When the reaction Y-O + H2O → Y-OH + H-O of one molecule with one Y-O bond in amorphous Y2Si2O7 (at one 2.19 Å bond picked as typical, with the attacked Y bonded to 7 O, and the leaving O to 1 Si and 2 Y at angles of 108° and 141° to the bond, with the molecule beside it, before it reacts) is calculated with r2SCAN+rVV10 (remark: a learned potential made the glass; other bonds change too), the net Bader charge of the yttrium atom under attack is 2.30 e, the Bader charge on the leaving O atom is -1.54 e, the net Bader charge on the reacting molecule's O is -1.33 e and the AIM charge on the hydrogen atom being transferred is 0.66 e.